DFT results

1. ZrMn3Rh4Ga2 (R-3m), pair: Ga Mn: PET-OMATPES, in a cluster expansion on structures that the potential relaxed and DFT didn't (remark: not scaled to DFT) DFT-scaled ordering energy (ML potential cluster expansion) 36 meV/atom
2. Cu15Fe3Sc16AlSnO38N (P3): r2SCAN+U ΔH_f -2.55 eV atom⁻¹
3. MnFe3PtB4 (P42mc), (113) surface: r²SCAN E_surf 2.01 J/m²
4. Zr3O (Cmmm), (021)-oriented surface: r²SCAN E_surf 1.90 J/m²
5. Ba4ZrN4 (P-1): diffusion Monte Carlo on cohesion (with LDA's fixed nodes) E_coh (DMC) 4.60 eV atom⁻¹
6. LiMgTi3VN6 (C2): r²SCAN mean atomic volume 9.3 Å^3/atom
7. InMo2N3 (P6_3/mmc): r²SCAN mean atomic volume 11.8 Å^3/atom
8. Lu2Ta5V3Fe20 (I-4m2): r²SCAN ΔH_f -0.04 eV atom⁻¹
9. Nb3SbS6 (P63/mcm): r2SCAN+rVV10 ρ_calc 4.96 g/cm3, formation energy ΔE_cp relative to the most competing phases 71 meV/atom, crystal binding energy relative to isolated atoms 5.21 eV atom⁻¹, N(E_F) 0.03 per eV per atom
10. TaZn (P6_3/mmc): r²SCAN ρ_calc 13.22 g/cm3, formation energy ΔE_cp relative to the most competing phases -2 meV/atom, crystal binding energy relative to isolated atoms 4.86 eV atom⁻¹, N(E_F) 0.38 per eV per atom
11. GeC (germanium carbide) (P2_1/m): r2SCAN+rVV10 ΔH_f 0.11 eV atom⁻¹
12. ZrTiVMn3 (R3m), (10-11)-oriented surface: r²SCAN E_surf 2.09 J/m²
13. ThTaN3 (Pnma): HSE06 with spin-orbit coupling calculated electronic band gap 1.44 eV
14. BaLaSbO5 (P2_1/c): r²SCAN mean atomic volume 15.3 Å^3/atom
15. Na2HfS3 (C2/m): r²SCAN mean atomic volume 20.7 Å^3/atom
16. Ni2HfO5 (R32): r2SCAN+U largest local moment 1.83 μ_B, μ_0M 0.00 T, energetic preference for ferromagnetism over the lowest-lying alternative ordering -87 meV per magnetic atom